DFT results

Calculations on CaRh2 in Fd-3m with OFR2 yield a formation energy of -0.38 eV/atom.
Calculations on ZnBa2O2Br2 in C2/m, no. 12 with r²SCAN yield a formation energy of -2.46 eV/atom.